{"compound": "Zn at the Σ5 (001) twist grain boundary in bcc Mo", "system": "solute coverage of one atom per 0.99 nm²", "method": "r²SCAN", "remark": "this method missed its lab check", "segregation energy at the most stable site, relative to a substitutional site in bulk Mo (negative = favorable segregation) [eV]": -0.56}